DFT results

[DFT (PBEsol)] Ir, H_i, minimum-energy geometry along the jump path (remark: this method missed its lab check): isotropic elastic dipole (positive for lattice expansion) = 6.2 eV
[hybrid DFT (HSE06)] Si, Ru_i, most favourable atomic arrangement for each defect charge: isotropic elastic dipole in charge state -1 with the Fermi level at the VBM (positive for lattice expansion) = -0.2 eV